Relaxed structures from a DFT study of AlH2Cp adsorbed on Al-terminated Ni2Al3(10-11)

They can include metastable forms and reference structures, such as a clean host or a free molecule. Learned potentials proposed many of the starting structures, and made any amorphous part.

A slab (Al61C5H7Ni30), relaxed in rev-vdW-DF2 with the first 50 atoms held:
103
Lattice="11.7163 0 0 -5.5533 10.3166 0 0 0 25" pbc="T T F"
Al 5.361 1.13 6
Al 1.908 3.193 6
Al -1.546 5.256 6
Al 6.716 7.32 6
Al 3.262 9.383 6
Al 2.685 0.572 6.107
Al 8.154 1.882 6.054
Al -0.769 2.635 6.107
Al 4.7 3.946 6.054
Al 7.493 4.698 6.107
Al 1.246 6.009 6.054
Al 4.039 6.762 6.107
Al -2.208 8.072 6.054
Al 0.585 8.825 6.107
Al 6.055 10.136 6.054
Ni 9.837 0.777 7.418
Ni 6.383 2.841 7.418
Ni 2.929 4.904 7.418
Ni -0.524 6.967 7.418
Ni -3.978 9.031 7.418
Ni 7.162 0.221 7.528
Ni 3.708 2.284 7.528
Ni 0.254 4.348 7.528
Ni -3.2 6.411 7.528
Ni 5.063 8.474 7.528
Al 2.598 0.427 8.839
Al -0.856 2.49 8.839
Al 7.407 4.553 8.839
Al 3.953 6.617 8.839
Al 0.499 8.68 8.839
Al 5.391 1.179 8.892
Al 8.184 1.932 8.946
Al 1.937 3.243 8.892
Al 4.73 3.995 8.946
Al -1.517 5.306 8.892
Al 1.276 6.059 8.946
Al 6.746 7.369 8.892
Al -2.178 8.122 8.946
Al 3.292 9.433 8.892
Al 6.085 10.185 8.946
Ni 7.074 0.074 10.257
Ni 3.62 2.138 10.257
Ni 0.166 4.201 10.257
Ni -3.287 6.264 10.257
Ni 4.975 8.328 10.257
Ni 0.945 1.582 10.366
Ni 9.207 3.645 10.366
Ni 5.753 5.708 10.366
Ni 2.299 7.771 10.366
Ni -1.155 9.835 10.366
Al 8.114 1.794 11.625
Al 4.633 3.854 11.629
Al 6.002 10.059 11.627
Al 2.616 0.456 11.707
Al 5.418 1.224 11.739
Al 7.422 4.562 11.681
Al 1.176 5.913 11.713
Al 3.953 6.635 11.682
Al 6.766 7.417 11.732
Al -2.25 7.97 11.669
Al 0.491 8.668 11.718
Al 3.322 9.469 11.745
Al -0.82 2.555 11.768
Al 1.958 3.272 11.815
Al -1.491 5.35 11.825
Ni 5.66 5.542 13.098
Ni 9.873 0.83 13.214
Ni 0.825 1.414 13.191
Ni 6.416 2.933 13.22
Ni 9.094 3.43 13.202
Ni 2.992 4.983 13.211
Ni 2.214 7.638 13.165
Ni -3.946 9.097 13.198
Ni -1.26 9.662 13.168
Ni -0.462 7.076 13.476
Al 5.193 1.229 14.408
Al 7.905 1.52 14.369
Al 4.592 3.814 14.426
Al 7.497 4.738 14.414
Al 4.1 6.789 14.428
Al 6.722 7.27 14.413
Al 3.333 9.338 14.441
Al 5.934 9.872 14.402
Al 2.647 0.54 14.467
Al -2.43 7.924 14.512
Al 0.693 9.054 14.483
Al -0.867 2.449 14.64
Al 2.002 3.116 14.593
Al -1.614 5.209 14.55
Al 1.324 5.904 14.588
Al -0.539 7.345 16.167
H -2.074 8.155 16.249
H 0.432 8.763 16.232
C 1.115 3.708 16.344
C -0.395 3.33 16.389
C -1.145 4.685 16.488
C 1.163 5.255 16.506
H -2.104 4.601 17.023
H 2.048 5.604 17.065
C -0.173 5.681 17.139
H 1.655 3.197 17.162
H -0.605 2.687 17.264
H -0.177 5.631 18.243

A slab (Al61C5H7Ni30), relaxed in rev-vdW-DF2 with the first 50 atoms held:
103
Lattice="11.7163 0 0 -5.5533 10.3166 0 0 0 25" pbc="T T F"
Al 5.361 1.13 6
Al 1.908 3.193 6
Al -1.546 5.256 6
Al 6.716 7.32 6
Al 3.262 9.383 6
Al 2.685 0.572 6.107
Al 8.154 1.882 6.054
Al -0.769 2.635 6.107
Al 4.7 3.946 6.054
Al 7.493 4.698 6.107
Al 1.246 6.009 6.054
Al 4.039 6.762 6.107
Al -2.208 8.072 6.054
Al 0.585 8.825 6.107
Al 6.055 10.136 6.054
Ni 9.837 0.777 7.418
Ni 6.383 2.841 7.418
Ni 2.929 4.904 7.418
Ni -0.524 6.967 7.418
Ni -3.978 9.031 7.418
Ni 7.162 0.221 7.528
Ni 3.708 2.284 7.528
Ni 0.254 4.348 7.528
Ni -3.2 6.411 7.528
Ni 5.063 8.474 7.528
Al 2.598 0.427 8.839
Al -0.856 2.49 8.839
Al 7.407 4.553 8.839
Al 3.953 6.617 8.839
Al 0.499 8.68 8.839
Al 5.391 1.179 8.892
Al 8.184 1.932 8.946
Al 1.937 3.243 8.892
Al 4.73 3.995 8.946
Al -1.517 5.306 8.892
Al 1.276 6.059 8.946
Al 6.746 7.369 8.892
Al -2.178 8.122 8.946
Al 3.292 9.433 8.892
Al 6.085 10.185 8.946
Ni 7.074 0.074 10.257
Ni 3.62 2.138 10.257
Ni 0.166 4.201 10.257
Ni -3.287 6.264 10.257
Ni 4.975 8.328 10.257
Ni 0.945 1.582 10.366
Ni 9.207 3.645 10.366
Ni 5.753 5.708 10.366
Ni 2.299 7.771 10.366
Ni -1.155 9.835 10.366
Al 8.114 1.803 11.647
Al 4.672 3.865 11.64
Al 1.189 5.915 11.636
Al -2.265 8.001 11.643
Al 2.602 0.428 11.701
Al 1.981 3.276 11.73
Al 7.426 4.574 11.732
Al 3.979 6.654 11.725
Al 0.511 8.698 11.701
Al 3.311 9.5 11.711
Al 5.992 10.037 11.698
Al 5.416 1.218 11.778
Al -0.831 2.55 11.755
Al -1.505 5.361 11.758
Al 6.785 7.417 11.772
Ni 9.911 0.853 13.191
Ni 0.845 1.436 13.154
Ni 9.099 3.447 13.238
Ni 2.97 4.953 13.2
Ni -0.486 7.065 13.248
Ni 2.188 7.553 13.173
Ni -1.242 9.646 13.196
Ni 6.464 2.904 13.294
Ni 5.631 5.549 13.262
Ni -3.961 9.131 13.3
Al 3.403 9.294 14.327
Al 2.755 0.675 14.419
Al 1.846 3.2 14.404
Al 4.513 3.612 14.386
Al -1.537 5.229 14.446
Al 1.068 5.735 14.415
Al -2.393 7.801 14.406
Al 0.695 8.889 14.448
Al 5.405 1.078 14.485
Al 8.054 1.542 14.46
Al 7.54 4.786 14.476
Al 6.645 7.378 14.527
Al 3.914 6.62 14.565
Al -0.811 2.586 14.668
Al 6.042 10.166 14.685
H 3.987 6.703 16.344
H 6.352 7.528 16.345
Al 4.811 8.282 16.393
C -0.859 1.845 16.598
C 11.414 0.383 16.693
H 0.707 0.343 17.134
C 9.456 1.709 17.088
H 8.76 2.554 17.145
H -0.289 2.562 17.221
C 9.182 0.476 17.579
C 4.824 9.901 17.554
H 8.222 0.18 18.009
H 5.163 9.659 18.579

A slab (Al61C5H7Ni30), relaxed in rev-vdW-DF2 with the first 50 atoms held:
103
Lattice="11.7163 0 0 -5.5533 10.3166 0 0 0 25" pbc="T T F"
Al 5.361 1.13 6
Al 1.908 3.193 6
Al -1.546 5.256 6
Al 6.716 7.32 6
Al 3.262 9.383 6
Al 2.685 0.572 6.107
Al 8.154 1.882 6.054
Al -0.769 2.635 6.107
Al 4.7 3.946 6.054
Al 7.493 4.698 6.107
Al 1.246 6.009 6.054
Al 4.039 6.762 6.107
Al -2.208 8.072 6.054
Al 0.585 8.825 6.107
Al 6.055 10.136 6.054
Ni 9.837 0.777 7.418
Ni 6.383 2.841 7.418
Ni 2.929 4.904 7.418
Ni -0.524 6.967 7.418
Ni -3.978 9.031 7.418
Ni 7.162 0.221 7.528
Ni 3.708 2.284 7.528
Ni 0.254 4.348 7.528
Ni -3.2 6.411 7.528
Ni 5.063 8.474 7.528
Al 2.598 0.427 8.839
Al -0.856 2.49 8.839
Al 7.407 4.553 8.839
Al 3.953 6.617 8.839
Al 0.499 8.68 8.839
Al 5.391 1.179 8.892
Al 8.184 1.932 8.946
Al 1.937 3.243 8.892
Al 4.73 3.995 8.946
Al -1.517 5.306 8.892
Al 1.276 6.059 8.946
Al 6.746 7.369 8.892
Al -2.178 8.122 8.946
Al 3.292 9.433 8.892
Al 6.085 10.185 8.946
Ni 7.074 0.074 10.257
Ni 3.62 2.138 10.257
Ni 0.166 4.201 10.257
Ni -3.287 6.264 10.257
Ni 4.975 8.328 10.257
Ni 0.945 1.582 10.366
Ni 9.207 3.645 10.366
Ni 5.753 5.708 10.366
Ni 2.299 7.771 10.366
Ni -1.155 9.835 10.366
Al 8.096 1.817 11.647
Al 1.215 5.925 11.64
Al -2.244 7.987 11.643
Al 2.62 0.467 11.722
Al -0.849 2.512 11.714
Al 4.644 3.842 11.661
Al 3.96 6.65 11.722
Al 6.781 7.42 11.729
Al 0.522 8.699 11.708
Al 6 10.057 11.653
Al 5.427 1.216 11.755
Al 1.951 3.288 11.759
Al 7.437 4.604 11.757
Al -1.469 5.345 11.759
Al 3.305 9.491 11.767
Ni 5.623 5.532 13.121
Ni 0.828 1.387 13.215
Ni 9.094 3.465 13.235
Ni -0.446 7.055 13.246
Ni 2.197 7.578 13.238
Ni -3.913 9.122 13.249
Ni -1.26 9.654 13.192
Ni 9.889 0.873 13.273
Ni 6.412 2.929 13.253
Ni 2.997 4.965 13.251
Al 5.303 1.152 14.443
Al 7.96 1.597 14.412
Al 1.957 3.145 14.447
Al -1.6 5.281 14.447
Al 1.075 5.68 14.395
Al 6.757 7.269 14.396
Al -2.343 7.81 14.414
Al 5.884 9.815 14.425
Al 2.709 0.604 14.498
Al -0.702 2.745 14.456
Al 0.638 8.925 14.454
Al 3.275 9.357 14.461
Al 4.604 3.773 14.58
Al 7.473 4.706 14.582
Al 4.066 6.761 14.555
H 4.848 4.129 16.244
H 4.352 6.436 16.218
Al 5.914 5.542 16.579
H -3.255 7.596 17.888
H -2.611 5.005 18.169
C 7.781 6.797 18.178
C 8.119 5.437 18.328
C 6.392 6.942 18.378
H 5.825 7.871 18.365
C 6.949 4.713 18.63
C 5.852 5.637 18.679
H 6.876 3.641 18.805
H 4.847 5.428 19.043

A slab (Al61C5H7Ni30), relaxed in rev-vdW-DF2 with the first 50 atoms held:
103
Lattice="11.7163 0 0 -5.5533 10.3166 0 0 0 25" pbc="T T F"
Al 5.361 1.13 6
Al 1.908 3.193 6
Al -1.546 5.256 6
Al 6.716 7.32 6
Al 3.262 9.383 6
Al 2.685 0.572 6.107
Al 8.154 1.882 6.054
Al -0.769 2.635 6.107
Al 4.7 3.946 6.054
Al 7.493 4.698 6.107
Al 1.246 6.009 6.054
Al 4.039 6.762 6.107
Al -2.208 8.072 6.054
Al 0.585 8.825 6.107
Al 6.055 10.136 6.054
Ni 9.837 0.777 7.418
Ni 6.383 2.841 7.418
Ni 2.929 4.904 7.418
Ni -0.524 6.967 7.418
Ni -3.978 9.031 7.418
Ni 7.162 0.221 7.528
Ni 3.708 2.284 7.528
Ni 0.254 4.348 7.528
Ni -3.2 6.411 7.528
Ni 5.063 8.474 7.528
Al 2.598 0.427 8.839
Al -0.856 2.49 8.839
Al 7.407 4.553 8.839
Al 3.953 6.617 8.839
Al 0.499 8.68 8.839
Al 5.391 1.179 8.892
Al 8.184 1.932 8.946
Al 1.937 3.243 8.892
Al 4.73 3.995 8.946
Al -1.517 5.306 8.892
Al 1.276 6.059 8.946
Al 6.746 7.369 8.892
Al -2.178 8.122 8.946
Al 3.292 9.433 8.892
Al 6.085 10.185 8.946
Ni 7.074 0.074 10.257
Ni 3.62 2.138 10.257
Ni 0.166 4.201 10.257
Ni -3.287 6.264 10.257
Ni 4.975 8.328 10.257
Ni 0.945 1.582 10.366
Ni 9.207 3.645 10.366
Ni 5.753 5.708 10.366
Ni 2.299 7.771 10.366
Ni -1.155 9.835 10.366
Al 8.125 1.798 11.64
Al 1.206 5.92 11.636
Al -2.274 8.015 11.635
Al 4.639 3.854 11.671
Al 7.42 4.551 11.697
Al 3.969 6.646 11.715
Al 6.781 7.404 11.744
Al 0.502 8.698 11.687
Al 5.994 10.032 11.693
Al 2.637 0.481 11.768
Al 5.443 1.226 11.756
Al -0.829 2.545 11.762
Al 1.952 3.279 11.818
Al -1.507 5.37 11.753
Al 3.307 9.478 11.754
Ni 0.858 1.418 13.112
Ni 9.903 0.834 13.224
Ni 9.106 3.456 13.217
Ni 5.662 5.548 13.158
Ni -0.474 7.08 13.225
Ni 2.187 7.596 13.156
Ni -3.969 9.101 13.219
Ni -1.269 9.662 13.237
Ni 6.435 2.929 13.268
Ni 2.993 4.987 13.271
Al 7.996 1.58 14.386
Al 7.57 4.82 14.424
Al -1.466 5.198 14.433
Al 1.099 5.754 14.392
Al 6.611 7.381 14.424
Al -2.421 7.745 14.368
Al 0.666 8.924 14.418
Al 3.332 9.34 14.434
Al 5.287 1.166 14.473
Al 4.644 3.856 14.539
Al 4.027 6.782 14.49
Al -0.811 2.539 14.641
Al 1.942 3.141 14.58
Al 2.576 0.443 14.657
Al 5.99 10.064 14.698
H 5.339 1.237 16.366
H 4.795 3.813 16.373
C 0.371 0.58 16.485
C -0.011 2.092 16.463
Al 4.01 2.279 16.517
C 1.917 0.542 16.629
C 1.338 2.851 16.572
H 1.239 3.831 17.065
H -3.277 9.97 17.175
H 11.595 0.065 17.329
C 2.283 1.879 17.31
H -0.689 2.339 17.3
H 2.104 1.86 18.401
